Computed values

Q: What does HSE give for Sn_Zn in Mg3Pd2PtZn3 in P-62m (sublattice concentration 1/9)?
A: The substitutional energy is -0.05 eV.

Task: estimate the PBEsol+DMFT result for Al2B2Ru3 in Cmmm.
Answer: theoretical bandgap energy 0.00 eV

Task: estimate the GGA-PBEsol result for the (110) surface of MoSbTi2 in P4/mmm (9.6 Å thick layer).
Answer: work function 4.39 eV

Task: estimate the r²SCAN result for the (001) surface of Co5MoTi6 in Immm (12.6 Å thick layer) (remark: doubtful).
Answer: surface formation energy 2.34 J/m^2

Q: What does MACE-MPA-0 (machine-learned potential) give for V_Zr^0 (8-fold site) in O8SiZr3 in I-42m (24-atom supercell, referenced to the pure elements)?
A: The energy of formation is 15.28 eV.

Task: estimate the rVV10 result for Bi_Se in SeTeW in Pmmn (sublattice concentration 1/8).
Answer: substitutional energy 2.11 eV

Task: estimate the HSE result for V_Ni^0 (next to 3 Mo, 2 Ni and 5 Si) in MoNi2Si3 in Pmc21 (24-atom supercell, referenced to the pure elements) (remark: doubtful: it includes the strain energy of another functional's geometry).
Answer: energy of formation 2.28 eV

Task: estimate the r²SCAN result for the (110) surface of TaPtCuZn in F-43m (17.4 Å film).
Answer: work function 4.69 eV